Calculated properties

At the PBEsol level, N on a lattice site (NSi) in Si (neutral defect with 1 unpaired electron, nitrogen relaxed off-center) (remark: from a small supercell, whose images affect the defect strongly; sensitive to a small gap between the defect's levels) shows a N–Si bond-stretching force constant k (3 closest Si among the neighbours of N and of its original site) of 7.8 eV/Å² and a longitudinal spring constant between nitrogen and its 4th nearest silicon atom among the neighbors of its relaxed and initial positions of 0.3 eV/Å².

According to r2SCAN, epsilon-Cu₃Sn in #59 (crystal structure from r2SCAN, cell edges a, c, b in order of increasing length) has an average Fermi velocity of 11.1 ×10⁵ m/s.

At the PBEsol on HSE06 geometries level, a Fe substitutional on Zr (FeZr) in monoclinic ZrO₂ in #14 (charge +2, spin 3, about C1 symmetry, nucleus: O with 1 Fe at 1.85 Å and 2 Zr at 2.11 Å, 1.85 Å from the atom with the most spin) (remark: not a gapped ground state in this method) shows an a_iso(¹⁷O) of -1.83 MHz, a ¹⁷O anisotropic hfi parameter (A∥ − a)/2 of 2.02 MHz, an oxygen-17 quadrupole coupling constant (QCC) of -3.52 MHz and a net spin within the atom's Voronoi cell of 0.106 electrons.

At the HISS level, interstitial H near the interface of amorphous Al2O3 on amorphous InGa3Zn2O8 (1.3 Å into the amorphous InGa3Zn2O8 from interface 2, bonded to 1 O at charge +1, bonded to 1 Ga + 1 In at charge -1) (remark: one site in one model; one charge is only metastable; the glass itself may hold the carrier; not converged with the cell's size; its depth differs with its charge; the same calculation in HSE06 missed its lab check) shows a thermodynamic charge-state transition energy (+1/-1) measured from the valence band top of amorphous InGa₃Zn₂O₈ of 4.42 eV.